compound  symmetry  system  functional  remark  result
monoclinic HfO2  P21/c  S(O)-H(i), on the O site with 3 Hf neighbours at a mean 2.08 Å, net spin 1 μB at charge 0 and 0 μB at charge -1  HSE06 + one-dimensional multiphonon theory  one charge is never the lowest (negative U); depends on where the coupling is taken; such values missed their lab check badly, and real capture can be far faster  direct multiphonon-emission cross section for conduction-band electron capture at room temperature, q = 0 4.1e-16 cm²; direct multiphonon-emission cross section for conduction-band electron capture at 150 K, q = 0 1.4e-16 cm²; direct multiphonon-emission cross section for conduction-band electron capture at 450 K, q = 0 8.6e-16 cm²; nonradiative electron capture coefficient at room temperature, direct multiphonon emission, for a center initially in charge state 0 3.8e-09 cm³/s; apparent activation energy for thermally activated electron capture, from σ_n(T) near 300 K, capture at charge 0 0.05 eV
4H-SiC  -  Si(C)-V(C), on the hexagonal site of C and the quasi-cubic site of C, net spin 1 μB at charge +1 and 0 μB at charge 0, in a metastable form at charge +1  HISS + one-dimensional multiphonon theory with HSE06 coupling  from an extrapolated curve; such values missed their lab check badly, and real capture can be far faster  hole trapping cross-section at room temperature, direct multiphonon mechanism, trap charge 0 before capture 1.8e-17 cm²
diamond cubic Si  Fd-3m  Au on Si's site next to Ga on Si's site, net spin 2 μB at charge 0 and 1 μB at charge -1  HSE06 + one-dimensional multiphonon theory  the spin is unsure; from an extrapolated curve; other routes probably dominate; such values missed their lab check badly, and real capture can be far faster  direct multiphonon-emission cross section for conduction-band electron capture at room temperature, q = 0 1.6e-19 cm²; direct multiphonon-emission cross section for conduction-band electron capture at 150 K, q = 0 3.4e-21 cm²; direct multiphonon-emission cross section for conduction-band electron capture at 450 K, q = 0 9.7e-19 cm²; nonradiative electron capture coefficient at room temperature, direct multiphonon emission, for a center initially in charge state 0 3.4e-12 cm³/s; apparent activation energy for thermally activated electron capture, from σ_n(T) near 300 K, capture at charge 0 0.13 eV; hole trapping cross-section at room temperature, direct multiphonon mechanism, trap charge -1 before capture 2.7e-21 cm²